Computed values

Q: What does PET-OMat-S (machine-learned potential) give for titanium niobium nitride (Ti2NbN3) (I4/mmm) (remark: without LO-TO splitting)?
A: The top optical phonon is 564 cm-1.

Task: estimate the PBE result for a (11-20)-oriented HfSiC2 surface (P63mc) (8.3 Å film).
Answer: mean distance to the nearest neighbour 1.927 Å, distance between the film's outermost nuclei 6.906 Å and shortest distance between two atoms 1.782 Å